Calculated properties

r2SCAN+U gives tetragonal Ba2TmCu3O6 (barium thulium copper oxide) [#123] an oxygen 2p occupation number per atom of 5.2 and an occupied O 2p band center relative to the valence band maximum of -2.73 eV. r²SCAN gives tetragonal Sc4O5 (scandium oxide) [#87] an average volume per atom of 11.6 Å^3/atom.